Sb diffusion by exchange with a vacancy in zirconium boride [P6/mmm] (on the Zr sublattice, in a pair with one Zr vacancy) was studied in optB86b-vdW on r2SCAN geometries (remark: not checked against measurements; an upper bound; activation energies built on it missed their lab check), where its Em in the (001) plane equals 4.92 eV, its upper bound on the 3D migration barrier equals 8.49 eV and its energy of the highest solute–vacancy exchange transition state above the lowest-energy solute–vacancy pair equals 0.84 eV. A S_O-Sc_Hf pair in monoclinic hafnium(IV) oxide [P21/c] (+3 charge state, on the oxygen site with 3 hafnium neighbors between 2.04 and 2.14 Å) was studied in DFT-r2SCAN (remark: such values missed their lab check), where its initial-state O 1s core-level binding energy shift relative to the pristine crystal for an atom 1.9 Å from the defect center equals 2.52 eV, its initial-state O 1s core-level binding energy shift relative to the pristine crystal for an atom 2.3 Å from the defect center equals 0.68 eV, its initial-state O 1s core-level binding energy shift relative to the pristine crystal for an atom 2.4 Å from the defect center equals 0.32 eV, its initial-state O 1s core-level binding energy shift relative to the pristine crystal for an atom 2.7 Å from the defect center equals 2.95 eV, its initial-state O 1s core-level binding energy shift relative to the pristine crystal for an atom 2.8 Å from the defect center equals 0.98 eV and its initial-state O 1s core-level shift (CLS) in binding energy vs. pristine bulk, mean over 2 atoms 2.9 Å from the defect centre equals 0.50 eV. Within PBEsol on r2SCAN geometries, Zn migration by the vacancy mechanism in Nb2N [P-31m] (on Nb's site, paired with a vacancy of Nb) (remark: not checked against measurements; activation energies built on it missed their lab check) is found to have an Em in the (001) plane of 3.10 eV, an upper bound on the 3D migration barrier of 3.35 eV and an energy of the highest solute–vacancy exchange transition state above the lowest-energy solute–vacancy pair of 0.50 eV. An Al atom (in C2H6Al; bonded to 2 C, and to 2 N of the surface) of the adsorbed product of the step N-H* + AlMe3 → N-AlMe2* + CH4 on TiN(111) with a complete NH monolayer at the would-be N positions (at a coverage of 1.08/nm²) was studied in r2SCAN ΔSCF on r2SCAN+rVV10 geometries (remark: not checked against measurements; an idealized termination; the product may have lower forms), where its core-level Al 2p3/2 binding-energy shift (relative to Al bonded to 3 C in gaseous AlMe3, after adding the adsorbate-free surface's work function) equals -3.80 eV, its initial-state part of the Al 2p3/2 shift (relative to Al bonded to 3 C in gaseous AlMe3, after adding the adsorbate-free surface's work function) equals -1.44 eV and its final-state (screening) part of the Al 2p3/2 shift (relative to Al bonded to 3 C in gaseous AlMe3, after adding the adsorbate-free surface's work function) equals -2.36 eV.